Computed values

- additional potassium atom in the amorphous Y2Si2O7 matrix, charge +1, mean over cells: DD-PBE0 on r²SCAN geometries (remark: not checked against measurements; a learned potential made the glass; a lower path may be missing) barrier to diffuse 10 Å from its lowest-energy site 3.57 eV
- amorphous InZnO_x (In/Zn = 1/2), Zn atom (bonded to 4 O; 3.97 Å from the defect) at an O vacancy with one H 2.6 Å away (charge -1; as H on metal; the missing O was bonded to 2 In and 1 Zn; the metals nearest to the vacant site are Zn at 1.7 Å, In at 1.7 Å, In at 1.9 Å, In at 3.2 Å and Zn at 3.7 Å): DFT (r2SCAN) (remark: not checked against measurements; a learned potential made the glass; metals trap two of the electrons, and in HSE06 such forms are almost never as stable as charge +1; without the cell's charged background, about 0.2 eV higher per unit of positive charge; with the core hole its sign may differ) initial-state contribution to the Zn 1s binding energy shift from the average over Zn atoms in the defect-free film 0.25 eV, initial-state chemical shift of the Zn 1s XPS binding energy from the same atom's defect-free value 0.12 eV